DFT results

an interstitial H atom close to the interface of HfO2/SiO2 with Si0.75Ge0.25(001) pseudomorphically strained to Si (0.6 Å into the Si0.75Ge0.25 from interface 1, the upper (001) face of Si0.75Ge0.25 against SiO2, bonded to 2 Si at charge +1, bonded to 1 Si at charge -1) was studied in DFT-HSE06 (remark: one site in one model; shallow levels aren't counted; its rebonding leaves an atom further out short of a bond), where its stable charge with the Fermi level at the VBM of Si0.75Ge0.25 equals 1 e and its stable charge with the Fermi level at the CBM of Si0.75Ge0.25 equals -1 e.
a Si vacancy with added 3 H near the interface of pseudomorphic Si0.75Ge0.25 on Si(001) (3.4 Å into the Si0.75Ge0.25 from interface 1) was studied in HISS (remark: one site in one model; shallow levels aren't counted), where its stable charge with the Fermi level at the VBM of Si0.75Ge0.25 equals 1 e and its stable charge with the Fermi level at the CBM of Si0.75Ge0.25 equals -1 e.